DFT results

With a collision-limit estimate on ωB97M-V//PBE0-D3(BJ) with Lindemann falloff, we obtain for the gas-phase reaction Al(CH3O)(CH3)2 → Al(CH3)2 + CH3O (remark: not checked against measurements) a log10 of an upper bound on the rate constant in s⁻¹ (300 °C, in 100 Pa of N2) of -26.5.